Simulation summary

Task: estimate the r2SCAN meta-GGA result for hexagonal Sc2Ni12P7 (P-6).
Answer: real relative permittivity (n² − k²) at 633 nm 1.2 and ε_2 at 633 nm 16

Task: estimate the r2SCAN meta-GGA result for Rh2TaIn (Pmmm).
Answer: volume-specific absorption cross-section σ_abs/V of a small sphere in H₂O (400–700 nm) 13 μm²/μm³ and volume-specific absorption cross-section σ_abs/V of a small sphere in H₂O (700–1350 nm) 6.8 μm²/μm³

Task: estimate the r2SCAN meta-GGA result for Y2Rh2Ge (C2/c).
Answer: average interband contribution to Im(ε) in the 800–2500 nm range 35

Task: estimate the r2SCAN meta-GGA result for BiPoO4 (Cc).
Answer: energy above hull (E_hull) 31 meV per atom, atomisation energy per atom 3.70 eV atom⁻¹, crystallographic density D_x 8.99 g/cm3 and formation enthalpy with spin-orbit coupling -0.868 eV atom⁻¹

Q: What does HSE06 hybrid DFT give for monoclinic Zr2ON2 (Cm)?
A: The calculated smallest direct band-gap energy E_g,dir is 2.97 eV and the calculated energy gap including spin-orbit interaction is 2.68 eV.

Q: What does r2SCAN+rVV10 give for monoclinic C12H10CdCl2N6S2 (P2/c)?
A: The electron band mass is 2.90 m₀.

Task: estimate the r2SCAN meta-GGA result for monoclinic Cs2Cu(SeO4)2·4H2O (P21/c).
Answer: B/G 2.21, longitudinal elastic wave velocity (v_l) 3.20 km/s, transverse acoustic velocity 1.70 km/s, mean sound velocity v_m 1.90 km/s, T_D 238 K and κ_L,min 0.65 W/m·K

Q: What does r2SCAN meta-GGA give for monoclinic NiCoP2S6 (C2)?
A: The θ_CW is -144 K.

Q: What does r2SCAN meta-GGA give for CaScPd6 (P4/mmm)?
A: The reflectance at a wavelength of 450 nm is 60 %, the reflectance at a wavelength of 550 nm is 55 %, the reflectance at a wavelength of 633 nm is 48 % and the reflectance at a wavelength of 650 nm is 49 %.

Q: What does r2SCAN meta-GGA give for the 193Ir nuclear gamma resonance (NGR) spectrum of rhombohedral Ti3IrSe6 (R-3)?
A: The isomer shift at Ir nuclei with respect to a metallic Ir absorber is -1.82 mm/s.

Task: estimate the r2SCAN meta-GGA result for MgRh2Zn (P4/mmm).
Answer: shear modulus 74.1 GPa, Young's modulus of elasticity 193 GPa, Poisson ratio (ν) 0.30, crystallographic density D_x 8.82 g/cm3, B 159 GPa and universal elastic anisotropy index 0.46

Task: estimate the r2SCAN+rVV10 result for orthorhombic SrGdCuTeSe2 (Cmcm).
Answer: average Bader volume of Sr 20.0 Å³, average Bader volume of Gd 17.5 Å³, average Bader volume of Cu 15.1 Å³, average Bader volume of Te 39.0 Å³ and average Bader volume of Se 35.0 Å³